Computed values

- Ag3SeF2 [Immm], (001) surface, ending in half a plane of AgSe over AgF: r2SCAN surface relaxation Δz of the outer Se atoms (relative to the slab center, outward positive) -0.07 Å, surface relaxation Δz of the outer Ag atoms (relative to the slab center, outward positive) -0.32 Å
- (201) MgSi2Yb2 surface [P4/mbm], outermost layer Si, subsurface Yb: r2SCAN surface relaxation Δz of the outer Si atoms (relative to the slab center, outward positive) -0.04 Å
- BaGe2O5 [Cmce], (133) surface, ending in 2 O (out of Ba2O10) over Ba2O8 (out of Ba2O10) and 4 Ge: r2SCAN surface relaxation Δz of the outer O atoms (relative to the slab center, outward positive) -0.04 Å
- (001) IrO9V3 surface [C2/c], outermost layer half a layer of IrO, subsurface O: r2SCAN+U surface relaxation Δz of the outer O atoms (relative to the slab center, outward positive) -0.72 Å, surface relaxation Δz of the outer Ir atoms (relative to the slab center, outward positive) -0.89 Å
- (10-10) NiAs-type MgTe surface, outermost layer Te, subsurface 2 Mg: r2SCAN+rVV10 surface relaxation Δz of the outer Te atoms (relative to the slab center, outward positive) 0.06 Å
- (021) Ga2PtSc surface [Cmcm], outermost layer Sc, subsurface 2 Ga: r2SCAN surface relaxation Δz of the outer Sc atoms (relative to the slab center, outward positive) -0.32 Å
- (10-10) PbPdYb surface [P-62m], outermost layer half a layer of PbPdYb, subsurface Pb: r2SCAN surface relaxation Δz of the outer Pd atoms (relative to the slab center, outward positive) -0.30 Å, surface relaxation Δz of the outer Pb atoms (relative to the slab center, outward positive) 0.15 Å, surface relaxation Δz of the outer Yb atoms (relative to the slab center, outward positive) -0.36 Å
- (0001) Ir5La surface [P6/mmm], outermost layer half a layer of LaIr2, subsurface 3 Ir: r2SCAN surface relaxation Δz of the outer La atoms (relative to the slab center, outward positive) -0.45 Å, surface relaxation Δz of the outer Ir atoms (relative to the slab center, outward positive) -0.07 Å
- Bi4Te5Se [C2/m], (001) surface, ending in half a plane of Te over Te and Bi: r2SCAN+rVV10 surface relaxation Δz of the outer Te atoms (relative to the slab center, outward positive) 0.10 Å
- (010) AsSeTi surface [Immm], outermost layer half a layer of As, subsurface TiSe: r2SCAN surface relaxation Δz of the outer As atoms (relative to the slab center, outward positive) -0.01 Å
- (103) HTT CuLa2O4 surface, outermost layer half a layer of O, subsurface O and La: r2SCAN surface relaxation Δz of the outer O atoms (relative to the slab center, outward positive) -0.11 Å
- MgB2C2 [Cmce], (112) surface, ending in half a plane of B4C2 over C: r2SCAN surface relaxation Δz of the outer B atoms (relative to the slab center, outward positive) 0.02 Å, surface relaxation Δz of the outer C atoms (relative to the slab center, outward positive) -0.10 Å
- (10-1) Ba2S2SnTe2 surface [P2_1/m], outermost layer Ba, subsurface Te: r2SCAN+rVV10 surface relaxation Δz of the outer Ba atoms (relative to the slab center, outward positive) -0.25 Å
- (10-10) AuMg3 surface [P-3c1], outermost layer Mg, subsurface MgAu: r2SCAN surface relaxation Δz of the outer Mg atoms (relative to the slab center, outward positive) -0.25 Å
- (100) B2Mg3O8Pd surface [C2/m], outermost layer O, subsurface Mg, O and B: r2SCAN surface relaxation Δz of the outer O atoms (relative to the slab center, outward positive) -0.05 Å
- Gd5Ru2 [C2/c], (110) surface, ending in Gd over Ru: r2SCAN surface relaxation Δz of the outer Gd atoms (relative to the slab center, outward positive) -0.35 Å
- (101) GeTa2 surface [I4/mcm], outermost layer Ta, subsurface Ge: r2SCAN surface relaxation Δz of the outer Ta atoms (relative to the slab center, outward positive) -0.30 Å
- (100) AlNaTe2 surface [I4/mcm], outermost layer Te, subsurface NaAl: r2SCAN+rVV10 surface relaxation Δz of the outer Te atoms (relative to the slab center, outward positive) 0.10 Å
- (01-1) FMnO4P surface [P-1], outermost layer half a layer of O, subsurface P, half a layer of O and 2 O: r2SCAN+U surface relaxation Δz of the outer O atoms (relative to the slab center, outward positive) 0.06 Å
- (103) tetragonal ClLaO surface, outermost layer Cl, subsurface LaO: r2SCAN surface relaxation Δz of the outer Cl atoms (relative to the slab center, outward positive) 0.12 Å
- (001) Ag2NiO2 surface [C2/m], outermost layer Ag, subsurface O: r2SCAN surface relaxation Δz of the outer Ag atoms (relative to the slab center, outward positive) 0.03 Å
- CePdAs [P63/mmc], (10-10) surface, ending in half a plane of Ce over PdAs: r2SCAN surface relaxation Δz of the outer Ce atoms (relative to the slab center, outward positive) -0.38 Å
- (110) Mn surface [I-43m], outermost layer 2 Mn, subsurface 2 Mn and Mn: r2SCAN surface relaxation Δz of the outer Mn atoms (relative to the slab center, outward positive) 0.04 Å
- Ti3Pd5 [P4/mmm], (110) surface, ending in Ti3Pd5 over Ti3Pd5: r2SCAN surface relaxation Δz of the outer Ti atoms (relative to the slab center, outward positive) -0.06 Å